Calculated properties

- CaYMn2O6 (space group Pmc21): r2SCAN+U second-order elastic constant C44 52.9 GPa, second-order elastic constant C55 114 GPa, second-order elastic constant C66 95.8 GPa
- Sr2Mg5Si3 (space group P4mm): DFT-r2SCAN second-order elastic constant C11 97.0 GPa, second-order elastic constant C12 19.1 GPa, second-order elastic constant C13 24.8 GPa, second-order elastic constant C33 99.8 GPa, second-order elastic constant C44 41.4 GPa, second-order elastic constant C66 34.3 GPa
- HfTiSi (space group No. 129): DFT-r2SCAN second-order elastic constant C11 192 GPa, second-order elastic constant C12 139 GPa, second-order elastic constant C13 79.5 GPa, second-order elastic constant C33 320 GPa, second-order elastic constant C44 98.1 GPa, second-order elastic constant C66 137 GPa
- Rh3AuZn4 (space group Pmmm): DFT-r2SCAN second-order elastic constant C44 58.8 GPa, second-order elastic constant C55 99.3 GPa, second-order elastic constant C66 102 GPa
- La3Pt2AgIn3 (space group No. 189): DFT-r2SCAN second-order elastic constant C11 119 GPa, second-order elastic constant C12 50.5 GPa, second-order elastic constant C13 75.4 GPa, second-order elastic constant C33 114 GPa, second-order elastic constant C44 46.4 GPa
- HfCoZn2 (space group No. 59): DFT-r2SCAN second-order elastic constant C11 230 GPa, second-order elastic constant C12 79.6 GPa, second-order elastic constant C13 117 GPa, second-order elastic constant C22 195 GPa, second-order elastic constant C23 107 GPa, second-order elastic constant C33 140 GPa
- C5H5CuN3O5 (space group No. 62): r2SCAN+rVV10 second-order elastic constant C44 4.5 GPa, second-order elastic constant C55 10.7 GPa, second-order elastic constant C66 2.0 GPa
- Cs2GaH3P4O14 (space group No. 14): DFT-r2SCAN second-order elastic constant C11 69.5 GPa, second-order elastic constant C12 16.1 GPa, second-order elastic constant C13 15.2 GPa, second-order elastic constant C22 61.6 GPa, second-order elastic constant C23 25.4 GPa, second-order elastic constant C33 38.2 GPa